DFT results

Crystal & Space group & System & Functional & Remark & Result \\
\hline
platinum (Pt) & Fm-3m, #225 & N interstitial at the 60° 1/2⟨110⟩ dislocation, slip vector 1/2⟨110⟩ on (111), line sense along ⟨110⟩, one defect per 8.3 Å of dislocation length & DFT-PBEsol & the same calculation in r2SCAN missed its lab check in other metals & dislocation binding energy Eb (Eb > 0 means attraction) 0.86 eV \\
α-quartz germanium(IV) oxide & P3121, #152 & Mg atom occupying a Ge lattice site, charge -1, spin 1/2, about C2 symmetry, nucleus: Ge with 4 O at 1.74 to 1.75 Å, 3.74 Å from the atom with the most spin, mean of 2 alike & DD-PBE0 on HSE06 geometries & the isotropic part lacks core polarization & ⁷³Ge isotropic HF parameter a 0.50 MHz; anisotropic ⁷³Ge hyperfine coupling constant b (A∥ = a + 2b) -0.03 MHz \\